At the DD-r2SCANH level, Be1 C1 O3 (P3_121) shows a DD-r²SCANH direct–fundamental gap difference Eg,dir − Eg of 0.17 eV.
According to HSE, Al1 Cl4 Sb2 Te2 (P-1) has a calculated bandgap of 1.18 eV.
At the GGA-PBE level, ZrFeB (P4/nmm) shows a highest magnetic moment on any atom of 1.24 μ_B, a μ0M of 0.35 T, a Fermi-level spin polarization magnitude of 1 % and a lowest energy among non-FM spin configurations, referenced to FM of 1 meV per magnetic atom.
According to r²SCAN, Gd1 K1 Li2 N2 (P-3m1) has a density of 4.67 g/cc, a formation energy ΔEcp relative to the most competing phases of 172 meV atom⁻¹ and a crystal binding energy relative to isolated atoms of 3.57 eV per atom.
At the r²SCAN level, Al2 B1 H12 Li3 (P2_1) shows a magnetic moment of 0.00 Bohr magnetons per atom.
According to GGA-PBE, Cu1 Rb2 Sb1 (Cmcm) has a V/N of 37.4 Å³/atom.
At the HSE level, Li3 O4 Sb1 (Cmcm) shows a calculated bandgap of 4.02 eV.
According to HSE, InSeF (R3m) has a calculated bandgap of 0.97 eV.
According to r²SCAN, Cd1 Pb1 Ti6 (Amm2) has a magnetic moment of 0.00 Bohr magnetons per atom.
At the GGA-PBE level, NaLi2Sb (Fm-3m) shows a V/N of 20.0 Å³/atom.
At the GGA-PBE level, CrMnAs2 (P21/m) shows a V/N of 15.0 Å³/atom.
At the r²SCAN level, Be1 Ga1 Sc2 (Fm-3m) shows a density of 4.05 g/cc, a crystal binding energy relative to isolated atoms of 4.05 eV per atom and a DOS(EF) of 0.578 per eV per atom.
According to r²SCAN, NaCu2H3S2O10 (C2/m) has a magnetic moment of 0.00 Bohr magnetons per atom.
According to HSE, Li4 O5 U1 (I4/m) has a calculated smallest direct band-gap energy Eg,dir of 4.11 eV.
According to GGA-PBE, B3 Pr1 Si1 (Cmmm) has a shear elastic modulus of 94.8 GPa and a Young's modulus (Y) of 232 GPa.
According to HSEsol, Br4 Cs2 Mg1 (P2_1/c) has a calculated bandgap of 5.41 eV.
According to r²SCAN, double perovskite Cs2BiInCl6 has a V/N of 36.3 Å³/atom.
At the HSE level, F4 Lu2 S1 (R-3m) shows a calculated bandgap of 5.22 eV.
According to r2SCAN+rVV10, Be1 Cu2 Ge1 Te4 (I-4) has a magnetic moment of 0.00 Bohr magnetons per atom.
According to HSE, Ag1 Ba1 P1 (P-6m2) has a calculated bandgap of 0.70 eV.
At the r2SCAN+rVV10 level, Cl4 Cs1 Li1 Rb2 (P4/mmm) shows a V/N of 28.9 Å³/atom.
At the GGA-PBE level, Al1 O4 Ta1 (Cmmm) shows a magnetic moment of 0.00 Bohr magnetons per atom.
At the r²SCAN level, Ba1 Fe2 Se1 Te2 (Amm2) shows a magnetic moment of 0.00 Bohr magnetons per atom.
At the r2SCAN+U+rVV10 level, Cl6 Li1 Ni1 W1 (P222_1) shows a magnetic moment of 0.00 Bohr magnetons per atom.